First-principles data

We ran rigid-ion Morse (force field) on ZnSiO3 (#155) and found that its Hill shear modulus is 73.58 GPa, its VRH Young's modulus is 198.6 GPa, its elastic stiffness constant C11 is 344.7 GPa, its elastic stiffness constant C12 is 187.5 GPa, its elastic stiffness constant C13 is 110.3 GPa and its elastic stiffness constant C33 is 473.0 GPa.